Task: estimate the r²SCAN with HSE06 band edges result for an interstitial hydrogen atom (Hᵢ) in Sr₇GeN₆ in No. 60.
Answer: ε(-/+) − Ev 2.03 eV and Ec − ε(-/+) 0.13 eV

Task: estimate the r²SCAN with HSE06 band edges result for Mg on In's site in In2GeS4 in Pnma (site 4c at 0.12 0.25 0.64, in the growth that favours it most) (remark: further charges may be stable).
Answer: formation energy (EF = Eg/2) 0.38 eV